Be4SO3 (P-43m) was studied in PBEsol, where its cell volume per atom equals 8.5 Å³ per atom. Within PBEsol, SnZrMg4O8 (P2/m) (remark: doubtful) is found to have a directionally averaged hole effective mass (harmonic mean) of 1.449 m₀. Within PBEsol, WRu3O8 (Immm) is found to have a cell volume per atom of 10.6 Å³ per atom. scheelite-type barium molybdate (I41/a) (uniaxial strain ∥ [100]: +0.8%) was studied in r2SCAN, where its low-frequency dielectric constant equals 9.4. In experiments on unstrained BaMoO4 (I41/a), the static permittivity is 9.3 (ceramic, microwave frequency). Ba2ZnSi (R3m) was studied in r2SCAN (remark: doubtful), where its bulk resistivity at room temperature equals 79.1 micro-ohm cm. Sc3In2P3N2 (C2/m) was studied in optB86b-vdW, where its density of electronic states g(E) within roughly 0.4 eV on either side of the Fermi level equals 0.162 states/eV per atom. ThCaF6 (Fm-3m) was studied in optB86b-vdW, where its electron band mass equals 0.66 m₀. Within HSE06, MgCd3S3Se (P3m1) (+2.4% biaxial strain in the (0001) plane, other dimensions held) is found to have a computed electronic band gap of 2.00 eV.